r2SCAN run on beta-silicon nitride in P63/m, substitutional Au impurity at the Si site (Au(Si)), total magnetic moment 0 μB for q = -1 and 1 μB for q = -2, metastable configuration at q = -2 (remark: the spin is unsure; such energies were too low in their lab check) finished: vertical luminescence energy for conduction-band electron capture, initial defect charge -1 = 2.46 eV, vertical photoionisation energy for electron release from charge state -2 = 3.57 eV, vertical emission energy for radiative hole capture at charge state -2 = 1.42 eV, vertical absorption energy for exciting a valence band electron to the defect at charge -1 = 2.53 eV